Calculated properties

According to BLYP, monoclinic PtIrGeSi (space group Pm) has a formation energy of -0.4 eV per atom.

At the MS2 level, rhombohedral ordered ZnS0.2Te0.8 (space group R-3m) shows a formation energy of -0.2 eV per atom.

According to PBEsol+D3(BJ), monoclinic K3Ag2AuAs2 (space group P21/m) (remark: doubtful: it includes the strain energy of another functional's geometry) has a formation energy of -0.3 eV per atom.

According to r2SCAN, orthorhombic AgAlTe2 (space group Pna21) has a formation energy of -0.4 eV per atom.

According to PBEsol, antiperovskite Ba3SnO (space group Pm-3m) has a formation energy of -1.5 eV per atom.

According to r2SCAN, CsTlRuCl6 (space group F-43m) has a formation energy of -1.3 eV per atom.

According to HSE06, rhombohedral Pb2GeCl6 (space group R-3m) (remark: doubtful: it includes the strain energy of another functional's geometry) has a formation energy of -1.0 eV per atom.

According to r2SCAN, tetragonal SrLaInO4 (space group I4mm) has a formation energy of -2.8 eV per atom.

According to r2SCAN, tetragonal CsCuBr3 (space group I4/mmm) has a formation energy of -1.2 eV per atom.

According to vdW-DF2, BaAgBiTe3 (space group P21/m) (remark: doubtful: it includes the strain energy of another functional's geometry) has a formation energy of -0.7 eV per atom.

According to r2SCAN, tetragonal CoAg2 (space group I4/mmm) (remark: doubtful: it includes the strain energy of another functional's geometry) has a formation energy of 0.3 eV per atom.

At the r2SCAN level, rhombohedral Mn3WO6 (space group R-3) (remark: not the ground state) shows a formation energy of -2.1 eV per atom.

At the MACE-MPA-0 (machine-learned potential) level, SrCaPb2Se4 (space group Imma) shows a formation energy of -1.3 eV per atom.

At the rev-vdW-DF2 level, trigonal NbMo2Se4Te2 (space group P3m1) shows a formation energy of -0.6 eV per atom.

According to r2SCAN, tetragonal Ru2CuNiAl4 (space group P4mm) has a formation energy of -0.6 eV per atom.

According to MS2, monoclinic YCuGeS3 (space group P21/m) (remark: doubtful: it includes the strain energy of another functional's geometry) has a formation energy of -1.0 eV per atom.

At the MS0 level, monoclinic HgAlGaSe2Te2 (space group C2) (remark: doubtful: it includes the strain energy of another functional's geometry) shows a formation energy of -0.5 eV per atom.

According to SevenNet-l3i5 (machine-learned potential), Ca3MnN3 (space group Cmcm) (remark: not the ground state) has a formation energy of -0.9 eV per atom.

According to PBEsol, cubic VSi (space group Fm-3m) has a formation energy of 0.0 eV per atom.

At the RPA@r2SCAN level, Ti4ReCo (space group Cmmm) shows a formation energy of -0.2 eV per atom.

At the LDA level, trigonal SbSe2 (space group P-3m1) (remark: doubtful: it includes the strain energy of another functional's geometry) shows a formation energy of -0.2 eV per atom.

At the r2SCAN level, triclinic RuIrNi3Al5 (space group P-1) (P-1 atomic arrangement with 33% mixed pairs) shows a formation energy of -0.6 eV per atom.

According to LDA, ScInS2 (space group P63/mmc) (remark: doubtful: it includes the strain energy of another functional's geometry) has a formation energy of -1.4 eV per atom.

According to LDA, RuCu8 (space group I4/mmm) (remark: doubtful: it includes the strain energy of another functional's geometry) has a formation energy of 0.2 eV per atom.

According to MACE-MPA-0 (machine-learned potential), TiZnCd2In3 (space group C2/m) has a formation energy of 0.0 eV per atom.

At the r2SCAN+rVV10 level, ZnCrF6 (space group R-3) shows a formation energy of -2.7 eV per atom.

According to SevenNet-l3i5+D3(BJ) (machine-learned potential), pyrite-type SiO2 has a formation energy of -2.4 eV per atom. When SiO2 (alpha, P3121) is measured, the formation enthalpy is -910.94 kJ/mol, or -3.1471 eV/atom (298 K).

According to LDA, Pd4AgAuSn2 (space group P4/nmm) (remark: doubtful: it includes the strain energy of another functional's geometry) has a formation energy of -0.4 eV per atom.

According to LDA, PtCu2 (space group P-3m1) (remark: doubtful: it includes the strain energy of another functional's geometry) has a formation energy of -0.1 eV per atom.

According to HSE06, tetragonal Pb2SnSiP4 (space group I-4) has a formation energy of 0.1 eV per atom.

At the HSE06 level, monoclinic Hf6AlGa2N3 (space group C2/m) shows a formation energy of -1.1 eV per atom.

At the LDA level, triclinic YAl5As5Se (space group P1) (remark: doubtful: it includes the strain energy of another functional's geometry) shows a formation energy of -0.5 eV per atom.